compound	symmetry	method	DOS at the Fermi level [per eV per atom]
orthorhombic calcium iridium antimonide (CaIrSb)	Pnma, No. 62	r²SCAN	0.47
tetragonal Ca-Ag-Au-Ga compound Ca2Ag3AuGa4	P-4m2, No. 115	r²SCAN	0.40
hexagonal barium gold oxide (BaAuO2)	P6_3/mmc, No. 194	r²SCAN	0.97
tetragonal gadolinium ruthenium silicide (GdRu2Si2)	I4/mmm, No. 139	r²SCAN	0.46
orthorhombic Ag1 In1 Sb1 Se4	Imma, No. 74	r2SCAN+rVV10	0.36
orthorhombic Ta-V-Pt compound Ta3V3Pt2	Pmm2, No. 25	r²SCAN	0.68
tetragonal lanthanum nickel platinum arsenide (La2Ni4PtAs3)	P-4m2, No. 115	r²SCAN	0.71
hexagonal scandium silicide (Sc2Si)	P-62m, No. 189	r²SCAN	0.50